DFT results

## Pd15PtGe5Te6 in Cm, (001) surface, slab: large
BEEF-vdW, on RPBE's structures results
H adsorption energy (BEEF-vdW): -0.01 eV
S adsorption energy (BEEF-vdW): -0.35 eV
hydrogen adsorption energy minus sulfur adsorption energy with the BEEF-vdW functional: 0.35 eV

## (0001) trigonal platinum telluride Pt8Te surface in P-3m1, slab: large
BEEF-vdW, on RPBE's structures results
H adsorption energy (BEEF-vdW): -0.15 eV
adsorption energy ΔE_ads of OOH calculated with the BEEF-vdW functional: 3.85 eV
BEEF-vdW adsorption energy difference E_ads(H) − E_ads(OOH): -4.00 eV

## B2 CoGa in Pm-3m, (110) surface, slab: large
BEEF-vdW, on RPBE's structures results
H adsorption energy (BEEF-vdW): -0.22 eV
S adsorption energy (BEEF-vdW): -1.48 eV
hydrogen adsorption energy minus sulfur adsorption energy with the BEEF-vdW functional: 1.26 eV

## (211) cubic triiron silicide surface in Pm-3n
BEEF-vdW, on RPBE's structures results
H adsorption energy (BEEF-vdW): -0.48 eV
N adsorption energy (BEEF-vdW): -0.62 eV
hydrogen adsorption energy minus nitrogen adsorption energy with the BEEF-vdW functional: 0.14 eV

## (001) orthorhombic Ti2CN surface in Pmma
BEEF-vdW, on RPBE's structures results
H adsorption energy (BEEF-vdW): 0.62 eV

## (001) orthorhombic Nb2Si2AsP surface in Pmma, slab: large
BEEF-vdW, on RPBE's structures results
H adsorption energy (BEEF-vdW): -0.34 eV

## (100) cubic titanium tantalum nitride Ti3TaN4 surface in Pm-3m, slab: large
BEEF-vdW, on RPBE's structures results
H adsorption energy (BEEF-vdW): -0.30 eV

## Mn3Ga2Al in Cmmm, (131) surface
BEEF-vdW, on RPBE's structures results
H adsorption energy (BEEF-vdW): -0.35 eV
S adsorption energy (BEEF-vdW): -1.84 eV
hydrogen adsorption energy minus sulfur adsorption energy with the BEEF-vdW functional: 1.49 eV